Simulation summary

formula  symmetry  system  method  median free path of the heat carriers [nm]  κ-weighted median phonon speed [km/s]  median τ of heat-carrying phonons [ps]
CaTiSiO5  C2/c  at 300 K  DFT (r2SCAN)  3.9  3.5  1.3